PBEsol run on HgMnSe2 (#166) finished: net spin moment = 0.66 μ_B/atom
PBEsol run on Pt12Cr3V (#229) finished: net spin moment = 0.57 μ_B/atom
r2SCAN run on Fe2SrNAs (#63), (100) face, 7.7-Å-thick slab finished: net spin moment = 1.01 μ_B/atom
LDA run on MnGeS4 (#12), freestanding sheet, layer number N = 1 finished: net spin moment = 0.48 μ_B/atom
HSE06 run on Sn2MoO6 (#136), (001) face, 19.4-Å-thick slab finished: net spin moment = 0.11 μ_B/atom
rVV10 run on CrTa2Se6 (#12), freestanding sheet, layer number N = 1 finished: net spin moment = 0.28 μ_B/atom
optB88-vdW run on CuPt6Co5, (010) thin film, film thickness ca. 11 Å, Miller indices {110} referred to the underlying tetragonal lattice finished: net spin moment = 0.96 μ_B/atom
PBEsol run on IrCs2OCl5 (#63), (001) face, 17.3-Å-thick slab finished: net spin moment = 0.22 μ_B/atom
r2SCAN run on NiPtFe2 (#139), (100) face, 3.6-Å-thick slab finished: net spin moment = 1.91 μ_B/atom
HSE06 run on RuCs4O4 (#12) finished: net spin moment = 0.22 μ_B/atom
HISS run on SrCrMn2F8 (Cmmm), (010) surface, 11.1 Å film (remark: not the ground state) finished: net spin moment = 1.17 μ_B/atom
PBEsol run on Co2PtNi3Al6 (P2/m), (100) surface, 18.3 Å film finished: net spin moment = 0.06 μ_B/atom
r2SCAN run on TiTa2O6 (#136), (001) face, 8.9-Å-thick slab finished: net spin moment = 0.00 μ_B/atom
PBEsol run on dicobalt diphosphate (Co2P2O7) (#12), (110) face, 5.0-Å-thick slab finished: net spin moment = 0.55 μ_B/atom
HSE06 run on IrRhZnSn, (110) film, about 9 Å thick, with Co for the outermost Ir finished: net spin moment = 0.16 μ_B/atom
PBEsol run on MnCr2V (#216), (110) face, 8.0-Å-thick slab (remark: doubtful) finished: net spin moment = 0.12 μ_B/atom